LAK on r2SCAN geometries predicts that an H atom (neighbours Ga at 1.53 Å (which has 3 O); nearest O at 2.35 and 2.49 Å) at interstitial H (charge -1; as H on metal; nearest metals Ga at 1.5 Å, Ga at 2.5 Å, Zn at 2.8 Å, Ga at 3.3 Å and Ga at 3.4 Å) in a-InGaZnO4 (low density, 5.53 g/cc) (remark: such values missed their lab check, which had only other elements; a learned potential made the glass; usually not the lowest form at this charge; includes a lasting rearrangement of the glass) has a ²H quadrupole coupling C_Q (eQV_zz/h) of 0.087 MHz and a η (EFG) of 0.11.